Calculated properties

We ran HSE06 on r2SCAN+rVV10 geometries on a free-standing (110) film of 6 cation layers cut from rutile (P42/mnm) TiO2 (bare) (remark: not checked against measurements) and found that its specific surface energy (mean of both faces) is 0.5 J m-2 and its magnitude of the vacuum-level step across the film is 0.00 eV.

We ran r2SCAN+rVV10 on rescaled PBEsol geometries on a (553) slab of TiN [Fm-3m] (unreconstructed vicinal with (111) terraces ending in N, minimum-energy edge termination in PBEsol with chemical potentials halfway between their limits, least coordinated site 3-coordinate N, 0.67 N missing per repeat compared with bulk and terraces) (remark: not checked against measurements; a single point with large forces left, so relaxing it would change the energy) and found that its specific surface energy (chemical potentials midway between the pure elements' limits) is 3.3 J m-2.

When a c-ZrO2 (100) slab in vacuum (Fm-3m, 2 cation layers) (both faces clean, not allowed to lower its symmetry) is calculated with r2SCAN+rVV10 (remark: not checked against measurements; keeps its phase only while its symmetry is held), the specific surface energy (mean of both faces) is 3.1 J m-2, the ΔE vs. bulk monoclinic (P21/c) is 2618.5 meV per cation, the relative energy (vs. this slab's lowest-energy structure found) is 1331 meV per cation and the magnitude of the vacuum-level step across the film is 0.00 eV.

We ran optB88-vdW//rev-vdW-DF2 on a (011) slab of HfSi [Pnma] (outer planes as cut: Hf2/Hf2/Si2/Si2 at depths of 0.0/0.8/1.6/2.2 Å, axes: 6.9 × 3.8 × 5.2 Å) (remark: not checked against measurements) and found that its specific surface energy (at mid-range chemical potentials) is 2.9 J m-2.

We ran one-shot HSE06 on r2SCAN+rVV10 orbitals and geometries on a freestanding (010)-oriented HfO2 thin film 2 cation layers thick, cut from the ferroelectric orthorhombic Pca2_1 phase (without surface passivation, polar axis along [001]) (remark: not checked against measurements) and found that its specific surface energy (mean of both faces) is 1.8 J m-2, its ΔE vs. bulk monoclinic (P21/c) is 1549.8 meV per cation and its polymorph energy of the bulk from which the slab was cut, measured from the monoclinic (P21/c) bulk is 71.9 meV per cation.

We ran PBEsol on r2SCAN+rVV10 geometries on an m-Hf0.5Zr0.5O2 (011) slab in vacuum (P21/c, 8 cation layers) (Hf/Zr alternating plane by plane, ε_xx = ε_yy = -1.5%, unpassivated) (remark: not checked against measurements) and found that its specific surface energy (mean of both faces, relative to the equally strained crystal) is 1.6 J m-2, its E − E_bulk(monoclinic P21/c, unstrained) is 465.2 meV per cation, its relative energy of the identically strained bulk counterpart (unstrained monoclinic P21/c bulk taken as zero) is 14.8 meV per cation and its magnitude of the vacuum-level step across the film is 0.11 eV.

We ran r2SCAN+rVV10 on a substrate-free (010) film of beta-Ga2O3 (C2/m) made up of 10 cationic layers (hkl in the 12.2 × 3.0 × 5.8 Å cell setting, O → 2 F substitution at a coverage of 2 per 69 Å² on each surface) (remark: not checked against measurements) and found that its specific surface energy (mean of both faces, relative to the crystal and free HF and H2O at 0 K) is 0.8 J m-2, its energy relative to the bulk β (C2/m) phase and free HF and H2O at 0 K is 179.4 meV per cation, its E_sub per substitution of 2 F for one O on the pristine slab, using HF and producing H2O (negative when energetically favoured) is -2.049 eV and its magnitude of the vacuum-level step across the film is 0.51 eV.

We ran r2SCAN on r2SCAN+rVV10 geometries on a free-standing wurtzite (P6_3mc) ZnO(10-10) slab with 6 cation layers (5 adsorbed H2O per face in a 2×1 cell (34 Å²)) (remark: the same calculation in r2SCAN+rVV10 missed its lab check) and found that its specific surface energy (mean of both faces, relative to the crystal and free H2O at 0 K) is -1.1 J m-2 and its binding energy per adsorbed H2O relative to the pristine film (negative for favorable binding) is -0.928 eV.